Simulation summary

Crystal  Space group  System  Method  Remark  Result
SiH4 adsorbed on bare bixbyite-structured Y2O3(111)  -  molecular adsorption, coverage 0.52 nm⁻²  rev-vdW-DF2//r²SCAN+rVV10  not checked against measurements  adsorption energy (negative if bound) -0.61 eV
CuInP2S6-type monolayer of CuInP2Se6 in its polar form  -  the polar form is taken with its dipole pointing up, in an applied vertical field D/ε0, positive upward, atoms held fixed  PBEsol  not checked against measurements  out-of-plane electronic polarizability per area over ε0 (slope of the potential step against the field) 5.56 Å
bare TiSi2 (001) substrate (C54 phase)  -  N atom (bonded to 2 C and Si, and to Ti of the surface) of intact adsorbed SiMe3(NMe2), surface coverage 0.64 nm⁻²  r²SCAN+rVV10  the thin slab distorts; the surface is metastable, as it has a lower form; a bond of the surface opens  bond length N-C 1.49 Å; bond length N-Si 1.83 Å; bond length N-Ti (to the surface) 2.40 Å; height above the adsorbate-free surface's top heavy atom 2.6 Å
wurtzite AlN with Be on 16.7% of the cation sites and Zr on 16.7% of the cation sites  -  stress-free, one quasi-random Al32Be8Zr8N48 cell  r²SCAN  the same calculation in r2SCAN+rVV10 missed its lab check  optical permittivity perpendicular to c 5.04; optical permittivity along c 5.23
4H-SiC  -  Ti–vacancy complex (Ti_Si–V_C), 4H polytype, charge -1, spin 1/2, on the hexagonal site of C and the quasi-cubic site of Si, about Cs symmetry, nucleus: Ti with 3 C at 2.07 to 2.19 Å and 1 Si at 2.63 Å, part of the defect and with the most spin  DD-PBE0 on HSE06 geometries  not checked against measurements  quadrupole coupling eQVzz/h of ⁴⁷Ti -5.40 MHz
a-InGaZnO4 model prepared by cooling at 3 K/ps  -  Ga atom (bonded to 4 O; 3.93 Å from the defect) at an O vacancy holding one H (charge +1; as H on metal; the missing O was bonded to 1 In, 1 Ga and 2 Zn; nearest metals Zn at 1.8 Å, In at 2.2 Å, Zn at 2.3 Å, Zn at 3.0 Å and Ga at 3.1 Å)  LAK on r²SCAN geometries  such values missed their lab check; a learned potential made the glass  quadrupole coupling C_Q of ⁷¹Ga -16.4 MHz
amorphous-phase Ga2O3  -  O atom (bonded to 3 Ga; 2.85 Å from the defect) at an O vacancy holding two H (charge +2; as one H on metal and a hydroxyl; the missing O was bonded to 3 Ga; nearest metals Ga at 1.8 Å, Ga at 1.9 Å, Ga at 2.2 Å, Ga at 2.8 Å and Ga at 2.9 Å)  HSE06 on r²SCAN geometries  such values missed their lab check; a learned potential made the glass  quadrupole coupling C_Q of ¹⁷O 6.47 MHz
GaN  P63mc  ordered alloy with cadmium at a site fraction x = 1/8 on the gallium sublattice, wurtzite phase, neutral Ga7CdN8 cell with P3m1 symmetry  PBEsol  -  mean lattice constant a (of the host's cell) 3.218 Å; mean lattice constant c (of the host's cell) 5.298 Å
gaseous Zr(SiH3)4  -  name: tetrakis(silyl)zirconium  ωB97X-D3(BJ)  -  Zr-Si distance (center to ligand) 2.712 Å; smallest Si-Zr-Si angle 109 degrees; largest Si-Zr-Si angle 110 degrees
reaction H2* → 2 H* on Ru(0001) precovered with 2.0 tmm per nm²  -  1.02 nm² cell, tmm: trimethylenemethane  harmonic transition-state theory on rev-vdW-DF2  this method missed its lab check on clean surfaces' barriers  log10 of the backward rate constant in s⁻¹ (300 °C, per site at unit coverages) 6.8; log10 of the reaction probability per collision from the gas (300 °C, if the layer doesn't block it) 0.0
bare Pt(111)  -  ordered monolayer of the thiol C18H38S (R-SH → RS* + ½ H2, R = octadecyl), 4.28 molecules per nm², 2 per cell  r²SCAN+rVV10 on rev-vdW-DF2 geometries  this kind of calculation missed its lab check; such changes were mostly too negative  change in work function on coating -2.24 eV
AlAs  -  C replacing As (C_As), q = -1, without phonon-carrier scattering  PBEsol (partly with r²SCAN force constants) + T-matrix and Boltzmann transport  the same calculation in r2SCAN missed its lab check on dopants that give free carriers; the defect's scattering is probably a little low  threshold defect concentration (lowering the lattice thermal conductivity at 300 K by 10%) 8.5e+18 cm⁻³; threshold defect concentration (lowering the lattice thermal conductivity at 300 K by 50%) 1.3e+20 cm⁻³
w-Al0.67Sc0.33N with 8.33% P on the anion sublattice  -  σ = 0, single SQS configuration, Al32Sc16P4N44  PBEsol  -  static permittivity perpendicular to c (at fixed strain) 11.16; static permittivity along c (at fixed strain) 15.06
SiGe etching by aqueous OH⁻ plus N(CH3)4⁺ (cluster GeH2(SiH3)-SiH3, Ge-Si bond broken)  -  3 additional explicit water molecules, 1 M preassociated etchant, direct pathway without adduct formation  B3LYP-D4/C-PCM  this method missed its lab check; ωB97M-V's barriers for Ge and SiGe are far above those from measured etch rates  Gibbs energy rise at 25 °C (between the two points that set ωB97M-V's barrier) 116.8 kJ/mol
Si(110) with adsorbed H covering the rest of the surface  -  band of the Si-H stretch of SiH bonded to Si (one mode per cell) at the reacting site after the step SiH2Cl* → SiH* + HCl(g) (at two bonded surface atoms (Si-SiH2Cl and Si-H)), slab model with a cell area of 1.3 nm²  PBEsol  not checked against measurements; the product may have lower forms  infrared intensity (per cell, field normal to the surface) 6.1 km/mol
reaction Al(CH3CH(CH2)CH3)3Cl* + Ti(CH3)Cl2* → Al(CH3CH(CH2)CH3)2Cl* + Ti(CH3CH(CH2)CH3)(CH3)Cl2* on Al-terminated γ-TiAl(110)  -  -  rev-vdW-DF2  -  Al-C distance in the transition state (breaking bond) 2.39 Å; C-Ti distance in the transition state (forming bond) 3.03 Å; magnitude of the transition state's imaginary frequency (rigid slab) 292 cm-1; net Bader charge on the adsorbate in the transition state -1.93 e; zero-point correction to the forward barrier 0.03 eV